Calculated properties

Formula	Space group	System	Functional	Remark	Result
Al3Ru3W2	P-6m2, No. 187	-	MS2	doubtful	density of states within about 0.2 eV of the Fermi level 0.627 states/eV per atom
InKSi2O6	C2/c, No. 15	-	AK13	-	electron effective mass 0.60 electron masses
AlCuF4	I-4, No. 82	-	GGA-PBEsol	-	lowest optical phonon at the zone centre (negative if imaginary) -59.55 cm⁻¹
Lu2MgGeO6	R3, No. 146	-	GGA-PBEsol	without LO-TO splitting	highest zone-center phonon 661 cm⁻¹
Mg3PCl3	Pm-3m, No. 221	-	BEEF-vdW	-	Poisson's ratio (Hill average) 0.219; longitudinal speed of sound in a polycrystal 6.453 km/s; transverse speed of sound in a polycrystal 3.869 km/s; elastic Debye temperature 463.8 K
Ga2AlN3	I-4m2	+0.8% uniaxial strain along [110]	GGA-PBEsol	-	energy relative to the unstrained cell 0.371 meV/atom; uniaxial stress, positive in tension 1.408 GPa
Lu3N2	P-3m1	-	r²SCAN	-	density 11.19 g/cm³; mean distance to the nearest neighbour 2.319 Å; lattice constant a 3.369 Å; lattice constant c 8.344 Å; mean distance from the Lu site to its first shell of neighbours 2.349 Å
HgAg2GeSSe3	Cm, No. 8	-	GGA-PBEsol	without LO-TO splitting	highest zone-center phonon 339 cm⁻¹